Relaxed structures from a DFT study of Al(acac) adsorbed on Al/Cu-terminated θ-CuAl2(101)

They can include metastable forms and reference structures, such as a clean host or a free molecule. Learned potentials proposed many of the starting structures, and made any amorphous part.

A slab (Al49C5Cu24H7O2), relaxed in rev-vdW-DF2 with the first 30 atoms held:
87
Lattice="12.0884 0 0 -3.0221 11.6434 0 0 0 25" pbc="T T F"
Al 3.979 2.763 6
Al 10.023 2.763 6
Al 0.957 6.644 6
Al 7.001 6.644 6
Al -2.065 10.525 6
Al 3.979 10.525 6
Cu 0 1.254 6.348
Cu 6.044 1.254 6.348
Cu 3.022 5.135 6.348
Cu 9.066 5.135 6.348
Cu 0 9.016 6.348
Cu 6.044 9.016 6.348
Al 0.957 3.626 6.696
Al 7.001 3.626 6.696
Al 3.979 7.507 6.696
Al 10.023 7.507 6.696
Al 0.957 11.388 6.696
Al 7.001 11.388 6.696
Al 2.065 1.235 7.896
Al 8.11 1.235 7.896
Al -0.957 5.116 7.896
Al 5.088 5.116 7.896
Al 2.065 8.997 7.896
Al 8.11 8.997 7.896
Cu 3.022 3.607 8.244
Cu 9.066 3.607 8.244
Cu 0 7.488 8.244
Cu 6.044 7.488 8.244
Cu 3.022 11.369 8.244
Cu 9.066 11.369 8.244
Al 5.061 2.073 8.593
Al 11.127 2.087 8.593
Al 2.042 5.961 8.578
Al 8.101 5.97 8.592
Al -0.971 9.84 8.605
Al 5.069 9.844 8.589
Al 6.984 3.556 9.74
Al 3.999 7.431 9.722
Al 0.956 11.359 9.733
Al 0.98 3.573 9.764
Al 10.033 7.453 9.764
Al 7.004 11.343 9.781
Cu 9.062 2.028 10.11
Cu 6.047 5.927 10.145
Cu 3.003 2.05 10.152
Cu -0.008 5.925 10.153
Cu 3.014 9.831 10.166
Cu 9.05 9.813 10.16
Al 0.956 0.496 10.507
Al 7.015 0.549 10.455
Al 4.005 4.373 10.505
Al 10.063 4.395 10.475
Al 0.959 8.261 10.514
Al 7.024 8.26 10.515
Al 2.034 5.856 11.637
Al 5.068 9.775 11.611
Al 5.014 2.041 11.71
Al 11.079 1.993 11.665
Al 8.085 5.902 11.657
Al -0.976 9.769 11.675
Cu 3.011 0.43 12.019
Cu 0.023 4.306 12.045
Cu 6.085 4.318 12.038
Cu 3.063 8.161 11.954
Cu 9 0.488 12.125
Cu 9.094 8.203 12.053
Al 8.149 2.978 12.233
Al -1.306 6.448 12.348
Al 4.686 6.387 12.332
Al 7.717 10.334 12.346
Al 1.735 10.388 12.264
Al 1.665 2.517 12.358
Al 6.897 0.83 13.359
O 2.754 10.955 13.875
H 2.302 8.437 14.65
H 0.792 9.348 14.778
O 7.029 1.373 15.088
C 2.554 10.502 15.127
C 1.795 9.232 15.231
C 6.691 0.792 16.199
C 2.999 11.202 16.237
H 1.68 8.914 16.274
H 2.78 10.77 17.211
C 7.062 1.525 17.445
H 6.595 2.522 17.435
H 8.151 1.689 17.463
H 6.757 0.989 18.351

A slab (Al49C5Cu24H7O2), relaxed in rev-vdW-DF2 with the first 30 atoms held:
87
Lattice="12.0884 0 0 -3.0221 11.6434 0 0 0 25" pbc="T T F"
Al 3.979 2.763 6
Al 10.023 2.763 6
Al 0.957 6.644 6
Al 7.001 6.644 6
Al -2.065 10.525 6
Al 3.979 10.525 6
Cu 0 1.254 6.348
Cu 6.044 1.254 6.348
Cu 3.022 5.135 6.348
Cu 9.066 5.135 6.348
Cu 0 9.016 6.348
Cu 6.044 9.016 6.348
Al 0.957 3.626 6.696
Al 7.001 3.626 6.696
Al 3.979 7.507 6.696
Al 10.023 7.507 6.696
Al 0.957 11.388 6.696
Al 7.001 11.388 6.696
Al 2.065 1.235 7.896
Al 8.11 1.235 7.896
Al -0.957 5.116 7.896
Al 5.088 5.116 7.896
Al 2.065 8.997 7.896
Al 8.11 8.997 7.896
Cu 3.022 3.607 8.244
Cu 9.066 3.607 8.244
Cu 0 7.488 8.244
Cu 6.044 7.488 8.244
Cu 3.022 11.369 8.244
Cu 9.066 11.369 8.244
Al 5.08 2.081 8.594
Al 11.106 2.076 8.577
Al 2.028 5.948 8.571
Al 8.093 5.973 8.59
Al -0.97 9.845 8.628
Al 5.052 9.835 8.598
Al 0.96 3.569 9.74
Al 7.011 3.593 9.725
Al 3.993 7.42 9.671
Al 10.016 7.455 9.77
Al 7.003 11.325 9.752
Al 0.983 11.35 9.758
Cu 3.014 2.049 10.126
Cu 9.047 2.047 10.128
Cu -0.039 5.917 10.137
Cu 6.032 5.932 10.145
Cu 3.017 9.805 10.223
Cu 9.014 9.801 10.166
Al 0.967 0.506 10.477
Al 7.045 0.451 10.496
Al 4.031 4.34 10.48
Al 10.002 4.391 10.503
Al 0.904 8.25 10.496
Al 6.871 8.301 10.575
Al 11.139 2.047 11.582
Al 2.005 5.745 11.61
Al 8.05 5.893 11.637
Al 5.044 1.954 11.7
Al -1.052 9.791 11.717
Cu 2.978 7.989 11.861
Cu 2.993 0.453 11.993
Cu 9.216 0.501 12.028
Cu -0.008 4.313 12.034
Cu 6.062 4.295 12.025
Cu 9.052 8.189 12.046
Al 4.833 9.767 12.024
Al 7.732 2.563 12.236
Al 1.698 2.569 12.334
Al -1.385 6.4 12.343
Al 4.697 6.356 12.33
Al 1.612 10.298 12.317
Al 7.631 10.22 12.362
O 4.082 10.414 13.707
Al 7.881 0.389 13.927
C 2.662 10.243 14.129
H 2.869 8.077 14.351
C 2.537 8.954 14.93
C 2.169 11.414 14.914
H 1.085 11.42 15.057
H 1.486 8.791 15.215
C 5.875 0.778 15.518
O 7.233 0.928 15.453
H 5.392 2.841 15.805
H 3.14 9.02 15.853
C 5.205 1.869 16.291
H 4.122 1.711 16.366
H 5.636 1.927 17.302

A slab (Al49C5Cu24H7O2), relaxed in rev-vdW-DF2 with the first 30 atoms held:
87
Lattice="12.0884 0 0 -3.0221 11.6434 0 0 0 25" pbc="T T F"
Al 3.979 2.763 6
Al 10.023 2.763 6
Al 0.957 6.644 6
Al 7.001 6.644 6
Al -2.065 10.525 6
Al 3.979 10.525 6
Cu 0 1.254 6.348
Cu 6.044 1.254 6.348
Cu 3.022 5.135 6.348
Cu 9.066 5.135 6.348
Cu 0 9.016 6.348
Cu 6.044 9.016 6.348
Al 0.957 3.626 6.696
Al 7.001 3.626 6.696
Al 3.979 7.507 6.696
Al 10.023 7.507 6.696
Al 0.957 11.388 6.696
Al 7.001 11.388 6.696
Al 2.065 1.235 7.896
Al 8.11 1.235 7.896
Al -0.957 5.116 7.896
Al 5.088 5.116 7.896
Al 2.065 8.997 7.896
Al 8.11 8.997 7.896
Cu 3.022 3.607 8.244
Cu 9.066 3.607 8.244
Cu 0 7.488 8.244
Cu 6.044 7.488 8.244
Cu 3.022 11.369 8.244
Cu 9.066 11.369 8.244
Al 5.072 2.082 8.588
Al 11.12 2.087 8.587
Al 8.084 5.948 8.574
Al 2.043 5.958 8.582
Al -0.984 9.844 8.588
Al 5.075 9.848 8.599
Al 3.978 7.444 9.745
Al 10.039 7.431 9.713
Al 7.013 11.355 9.746
Al 0.972 3.566 9.764
Al 7.013 3.554 9.757
Al 0.972 11.324 9.758
Cu 3.011 2.035 10.144
Cu 9.055 2.043 10.146
Cu -0.006 5.917 10.144
Cu 6.024 5.916 10.139
Cu 3.006 9.799 10.145
Cu 9.03 9.811 10.159
Al 0.961 0.493 10.512
Al 7.018 0.485 10.503
Al 3.984 4.363 10.503
Al 10.055 4.356 10.5
Al 0.977 8.241 10.503
Al 6.996 8.252 10.47
Al 5.047 1.988 11.642
Al 11.091 1.993 11.643
Al 8.07 5.836 11.585
Al 2.022 5.868 11.649
Al -0.979 9.762 11.594
Al 5.019 9.739 11.67
Cu 3.051 0.418 12.034
Cu 9.078 0.432 12.034
Cu 0.032 4.294 12.047
Cu 6.063 4.303 12.031
Cu 9.137 8.144 11.953
Cu 3.037 8.176 12.037
Al 1.669 2.503 12.339
Al 7.702 2.512 12.345
Al -1.336 6.36 12.339
Al 4.681 6.395 12.309
Al 1.663 10.263 12.346
Al 7.658 10.259 12.31
Al 8.171 8.273 14.057
O 6.847 7.215 14.707
H 5.811 4.793 15.093
O 9.151 8.309 15.58
C 6.932 6.458 15.768
H 4.85 6.021 15.915
C 5.814 5.491 15.952
C 9.05 7.454 16.56
C 8.007 6.528 16.665
H 5.899 4.926 16.887
H -0.987 7.294 17.084
H 8.006 5.849 17.516
C -1.946 7.525 17.576
H -1.865 8.553 17.958
H 9.984 6.83 18.407

A slab (Al49C5Cu24H7O2), relaxed in rev-vdW-DF2 with the first 30 atoms held:
87
Lattice="12.0884 0 0 -3.0221 11.6434 0 0 0 25" pbc="T T F"
Al 3.979 2.763 6
Al 10.023 2.763 6
Al 0.957 6.644 6
Al 7.001 6.644 6
Al -2.065 10.525 6
Al 3.979 10.525 6
Cu 0 1.254 6.348
Cu 6.044 1.254 6.348
Cu 3.022 5.135 6.348
Cu 9.066 5.135 6.348
Cu 0 9.016 6.348
Cu 6.044 9.016 6.348
Al 0.957 3.626 6.696
Al 7.001 3.626 6.696
Al 3.979 7.507 6.696
Al 10.023 7.507 6.696
Al 0.957 11.388 6.696
Al 7.001 11.388 6.696
Al 2.065 1.235 7.896
Al 8.11 1.235 7.896
Al -0.957 5.116 7.896
Al 5.088 5.116 7.896
Al 2.065 8.997 7.896
Al 8.11 8.997 7.896
Cu 3.022 3.607 8.244
Cu 9.066 3.607 8.244
Cu 0 7.488 8.244
Cu 6.044 7.488 8.244
Cu 3.022 11.369 8.244
Cu 9.066 11.369 8.244
Al 5.083 2.088 8.584
Al 11.137 2.094 8.592
Al 2.033 5.949 8.566
Al 8.107 5.952 8.607
Al 5.054 9.841 8.604
Al -0.965 9.865 8.588
Al 3.986 7.443 9.727
Al 10.02 7.488 9.699
Al 7.012 11.341 9.75
Al 0.964 3.575 9.824
Al 7.023 3.557 9.767
Al 0.973 11.341 9.758
Cu 3.021 2.035 10.138
Cu 9.074 2.051 10.146
Cu 6.057 5.922 10.136
Cu 9.039 9.819 10.129
Cu -0.007 5.926 10.161
Cu 2.978 9.805 10.184
Al 0.934 8.271 10.448
Al 0.976 0.492 10.484
Al 7.015 0.503 10.511
Al 4.059 4.336 10.503
Al 10.073 4.391 10.549
Al 6.995 8.266 10.497
Al 2.123 5.851 11.49
Al 11.115 2.008 11.633
Al 5.042 9.762 11.642
Al 5.058 1.995 11.656
Al 8.124 5.906 11.671
Al -1.067 9.753 11.703
Cu 3.053 0.416 12.029
Cu 9.099 0.429 12.029
Cu 6.112 4.318 12.046
Cu 3.056 8.153 12.02
Cu 9.041 8.21 11.997
Cu 0.058 4.384 12.195
Al -1.172 6.708 12.239
Al 1.653 2.453 12.334
Al 7.729 2.514 12.344
Al 4.79 6.44 12.327
Al 7.698 10.279 12.347
Al 1.577 10.211 12.366
O -0.147 6.883 13.754
Al 1.383 7.896 13.75
C -0.043 5.399 14.056
H 9.872 5.198 14.322
C 1.206 5.092 14.783
C -1.274 5.003 14.861
H 1.347 4.027 14.982
H 10.853 3.924 15.073
O 2.095 7.286 15.234
C 2.124 5.934 15.343
H 4.234 5.717 15.617
H -1.295 5.548 15.822
C 3.297 5.432 16.125
H 3.277 4.342 16.245
H 3.315 5.909 17.116
